Task: estimate the r²SCAN result for a rhodium interstitial in wurtzite gallium nitride (space group P63mc, #186) (μ_tot(q = +2) = 1 μB, μ_tot(q = +1) = 2 μB) (remark: such values missed their lab check).
Answer: full width at half maximum of the emission band at 0 K for electron capture at charge +2 0.40 eV

Task: estimate the r²SCAN result for an iridium atom occupying a silicon lattice site in 4H-silicon carbide (at a hexagonal (h) Si lattice site, total spin moment 2 μB in the -1 charge state and 3 μB in the -2 charge state) (remark: such values missed their lab check).
Answer: PL band width W(0 K) for hole capture by the -2 state 0.35 eV